{"formula": "ScZrCo intermetallic", "sg": "Cm", "xc": "DFT-r2SCAN", "mean atoms-in-molecules (AIM) charge on Sc [e]": 1.31, "mean atoms-in-molecules (AIM) charge on Zr [e]": 0.75, "mean atoms-in-molecules (AIM) charge on Co [e]": -2.06}
{"formula": "Mo2Ga intermetallic", "sg": "I4/mmm", "xc": "DFT-r2SCAN", "interband part of Im ε(ω) at a photon energy of 0.5 eV": 9.6, "interband part of Im ε(ω) at a photon energy of 0.75 eV": 12, "interband part of Im ε(ω) at a photon energy of 1 eV": 15, "interband part of Im ε(ω) at a photon energy of 1.25 eV": 22, "interband part of Im ε(ω) at a photon energy of 1.5 eV": 23, "interband part of Im ε(ω) at a photon energy of 2 eV": 25}
{"formula": "LaY2Ir9 intermetallic", "sg": "R-3m", "xc": "DFT-HSE06", "computed band gap [eV]": 0.0}
{"formula": "La5Rh4Si10 (lanthanum rhodium silicide)", "sg": "P4/mbm", "xc": "DFT-r2SCAN", "unscreened plasma frequency [eV]": 2.66, "r.m.s. Fermi speed [×10⁵ m/s]": 3.32, "ρ_0 × λ [×10⁻¹⁶ Ω m²]": 24.7, "lowest free-carrier plasma energy [eV]": 1.98, "ω_p,max [eV]": 3.66, "product of resistivity and electron mean free path along the most favourable axis [×10⁻¹⁶ Ω m²]": 14.1}